{"formula": "tetragonal molybdenum disilicide", "sg": "#139", "case": "Mo on Si's site paired with one Si vacancy", "xc": "DFT (PBEsol)", "remark": "the same calculation in r2SCAN missed its lab check on diffusion in compounds; a lower path may exist; uses lower magnetic states in which it wasn't relaxed; may not be converged with the cell's size", "activation enthalpy for diffusion parallel to c, ΔHf + ΔHm, at stoichiometry and 300 °C [eV]": 8.45}